Computed values

PdTe2Se3 (space group No. 6) by HSE (remark: doubtful: the cell and its end members may not have kept one structure) → energy of mixing ΔE_mix (reference states: PdTe5 and PdSe5, both in space group P2/m) -44.59 meV/atom
PdTeSe4 (space group No. 10) by HSE (remark: doubtful: the cell and its end members may not have kept one structure) → energy of mixing ΔE_mix (reference states: PdTe5 and PdSe5, both in space group P2/m) -23.96 meV/atom